DFT results

Task: estimate the transition-state theory on ωB97M-V//r2SCAN+rVV10 result for the reaction Ru(dmbd)(CO)3 → Ru(dmbd)(CO)2* + CO (Ru(dmbd)(CO)3 = tricarbonyl(2,3-dimethylbutadiene)ruthenium) on hydroxylated m-HfO$_{2}$($\bar{1}$11) (2.3 terminal OH/nm², 2.3 bridging OH/nm²) (10 Pa gas pressure, 1.31 nm² cell) (remark: r2SCAN+rVV10 missed its lab check on sticking probabilities; with estimated vibrations).
Answer: log10(net TOF / s⁻¹) at 150 °C, without competing reactions -6.2, log10(net TOF / s⁻¹) at 250 °C, without competing reactions -5.3, log10(net TOF / s⁻¹) at 350 °C, without competing reactions -4.6 and log10(net TOF / s⁻¹) at 450 °C, without competing reactions -4.2